At the PBEsol level, Sc6SiS5 (C2/m) shows a lowest optical phonon at the zone centre (negative if imaginary) of 140.3 cm⁻¹.

At the PBEsol level, manganese substituting for titanium in cubic TiNiCuZn (F-43m) (site fraction 1/8) shows a lattice constant a of 5.836 Å, a mean distance from the doped site to its 8 nearest neighbours of 2.495 Å and a change in volume per atom of -0.683 %.

At the r2SCAN level, orthorhombic PtCo3Rh2Al6 (Amm2) (remark: doubtful) shows a spin polarisation near the Fermi level of 43.15 %.

According to r2SCAN, zirconium substituting for titanium in cubic Ti6Pt7Al16 (Fm-3m) (site fraction 1/6) has a lattice constant a of 12.19 Å, a mean distance from the doped site to its 16 nearest neighbours of 3.065 Å and a change in volume per atom of 0.892 %.